Cu2HgS2SeSiTe (Cm) by SevenNet-l3i5 (machine-learned potential) => Hill-averaged shear modulus GH 18.31 GPa, polycrystalline Young's modulus (Hill) 49.44 GPa, ν (Hill average) 0.350, vL (polycrystal) 3.736 km s⁻¹, speed of sound (shear waves, polycrystal) 1.793 km s⁻¹, Debye temperature (elastic) 211.6 K
O9Pb2SnTi3 (P4/mmm) by PBE0 => calculated electronic band gap 3.04 eV
Sc5Tl3 (P4/mmm) by PBEsol => calculated density 7.628 g/cc, mean nearest-neighbour (NN) spacing 3.103 Å, a 3.324 Å, c-axis length 16.51 Å, Tl-site bond length averaged over the 12 nearest neighbours 3.177 Å
rock-salt rubidium fluoride (Fm-3m), [110] axis strained by +2%, remaining dimensions unchanged by PBEsol => low-frequency dielectric constant 7.5; vs experiment: unstrained RbF (NaCl type, Fm-3m): static permittivity 6.48